compound; space group; functional; remark; result
RbAgTe; Pmma; r2SCAN+rVV10; -; "electrons per atom (filled shells, Rb 4p) 6.0; band centre from the valence band top (filled shells, Rb 4p) -11.42 eV; electrons per atom (filled shells, Ag 4d) 9.9; band centre from the valence band top (filled shells, Ag 4d) -4.17 eV; electrons per atom (filled shells, Te 5s) 1.8; band centre from the valence band top (filled shells, Te 5s) -10.40 eV"
CH6MnN10; P21/c; r2SCAN+rVV10; -; "gap slope with pressure -78.6 meV/GPa; calculated gap slope with log volume 1.68 eV; calculated least direct gap slope with log volume 2.00 eV; log moment slope with log volume 0.02; hydrostatic bulk modulus 21.3 GPa"
InGaS3; P61; DFT-r2SCAN; -; "field gradient Vzz (In) -4.26 ×10²¹ V/m²; field gradient's asymmetry (In) 0.56; quadrupole coupling size (In) 79.5 MHz; highest NQR line (In) 12.9 MHz; field gradient Vzz (Ga) -3.00 ×10²¹ V/m²; field gradient's asymmetry (Ga) 0.79"
La4PdO7; C2/m; DFT-r2SCAN; -; "electrons per atom (filled shells, O 2p) 4.8; band centre from the valence band top (filled shells, O 2p) -2.16 eV"
Nb4AgSnC2; P-6m2; DFT-r2SCAN; -; states at Fermi level with spin-orbit coupling 0.54 per eV per atom
Cs2NaCaF6; Fm-3m; DFT-r2SCAN; -; "interband ε2 (3 eV) 0.00; interband ε2 (5 eV) 0.00"
Ba8PdPt2In; P2/m; DFT-r2SCAN; -; volume 47.7 Å³ per atom
CsY(SeO4)2; P-3; DFT-r2SCAN; -; electron effective mass 0.65 electron masses
K5HCl4; R-3m; r2SCAN + SOC; -; r2SCAN gap with the coupling 4.13 eV
FeNiGaAl; F-43m; r2SCAN + SOC; -; "magnetic anisotropy constant 0.80 MJ/m³; magnetic anisotropy energy 0.24 meV per magnetic atom"
MnAu7; I4/mmm; DFT-r2SCAN; -; "unscreened plasma energy of free electrons 7.31 eV; least unscreened plasma energy over polarisations 6.79 eV; plasmonic quality −ε1/ε2 at 633 nm 1.1; sunlight absorbed by an opaque piece 27 %; daylight through a 10 nm film 39 %; width of hyperbolic range 0.00 eV"
TiCrGe; P-62m; DFT-r2SCAN; -; "electrons per atom (filled shells, Ge 4p) 3.2; band centre from the Fermi level (filled shells, Ge 4p) -3.33 eV"
LaPTe; Pnma; r2SCAN+rVV10; -; "states at the Fermi level per eV per atom of its element (La 5d) 0.017; states at the Fermi level per eV per atom of its element (La 4f) 0.012; states at the Fermi level per eV per atom of its element (P 3p) 0.083; states at the Fermi level per eV per atom of its element (Te 5s) 0.002; states at the Fermi level per eV per atom of its element (Te 5p) 0.040"
Ta14Ni; P42/mnm; DFT-r2SCAN; -; "electrons per atom (filled shells, Ta 5d) 4.0; band centre from the Fermi level (filled shells, Ta 5d) -1.94 eV; electrons per atom (filled shells, Ni 3d) 8.7; band centre from the Fermi level (filled shells, Ni 3d) -2.47 eV"
AgNiCrF6; P-31c; r2SCAN+U; -; "electron mass (in the ab plane) 3.9 m_e; electron mass (along c) 2.5 m_e"
GdYO2; R-3m; DFT-r2SCAN; -; "electrons per atom (filled shells, Gd 5d) 1.8; band centre from the Fermi level (filled shells, Gd 5d) -2.28 eV; electrons per atom (filled shells, Gd 4f) 7.0; band centre from the Fermi level (filled shells, Gd 4f) -5.41 eV; electrons per atom (filled shells, Y 4d) 1.2; band centre from the Fermi level (filled shells, Y 4d) -5.45 eV"
BaSr2Pt; Cmcm; r2SCAN+rVV10; -; "width of hyperbolic range 0.00 eV; mean interband ε2 from 800 to 2500 nm 28"
ZrNb2Sn; Cmcm; DFT-r2SCAN; -; "reflectance (450 nm) 51 %; reflectance (550 nm) 53 %; reflectance (633 nm) 56 %; reflectance (650 nm) 56 %"
Sc6Ni16Ge7; Fm-3m; DFT-r2SCAN; -; "mean Bader basin volume (Sc) 11.3 Å³; mean Bader basin volume (Ni) 13.4 Å³; mean Bader basin volume (Ge) 14.7 Å³"
V5Te8; P-3m1; r2SCAN+rVV10; -; states at the Fermi level 0.68 per eV per atom
KZnNpSe3; Cmcm; r2SCAN+rVV10; -; "electron mass (along a) 0.24 m_e; electron mass (along c) 0.79 m_e; electron mass (along b) 1.0 m_e"
rhenium ditelluride; P-1; r2SCAN+rVV10; -; "electron mass within layers 0.87 m_e; electron density of states mass 1.7 m_e; effective density of conduction states at 300 K 5.6e+19 per cm³; distance to the next conduction band 0.26 eV; hole mass 0.78 m_e; hole mass within layers 1.1 m_e"
Ta3PdAu; I4mm; DFT-r2SCAN; -; "permittivity at 633 nm (ε1) 5.8; permittivity at 633 nm (ε2) 21"
NbCoIrGa; I-4m2; DFT-r2SCAN; -; "field gradient Vzz (Nb) -1.34 ×10²¹ V/m²; field gradient's asymmetry (Nb) 0.00; quadrupole coupling size (Nb) 10.4 MHz; highest NQR line (Nb) 1.73 MHz; field gradient Vzz (Co) -5.98 ×10²¹ V/m²; field gradient's asymmetry (Co) 0.00"
SmAgSi; P-62m; DFT-HSE06; 4f levels left out; calculated band gap 0.00 eV
NiPtAl2; P4/mmm; DFT-r2SCAN; -; "permittivity at 633 nm (ε1) -0.71; permittivity at 633 nm (ε2) 8.3"
ZrPdAl; Cmcm; DFT-r2SCAN; -; "width of hyperbolic range 0.00 eV; mean interband ε2 from 800 to 2500 nm 34"
Li2CaLaF8; I-4; DFT-r2SCAN; -; "nearest neighbours (Li–F) 1.87 Å; nearest neighbours (Ca–F) 2.34 Å; nearest neighbours (La–F) 2.40 Å"
Mg2PtSn2; C2/m; DFT-r2SCAN; -; "shear modulus 15.2 GPa; Young's modulus 41.9 GPa; Poisson ratio 0.38; density 7.26 g/cm³; hydrostatic bulk modulus 55.8 GPa; universal anisotropy index 5.5"
SrPt2InSn; P21/m; DFT-r2SCAN; -; formation energy -0.82 eV per atom
Ba4SrIn2; R-3m; DFT-r2SCAN; -; "log moment slope with log volume 0.25; hydrostatic bulk modulus 16.9 GPa"
V5Ni4Pd; P4/mmm; DFT-r2SCAN; -; "mean Bader basin volume (V) 10.3 Å³; mean Bader basin volume (Ni) 13.5 Å³; mean Bader basin volume (Pd) 16.2 Å³"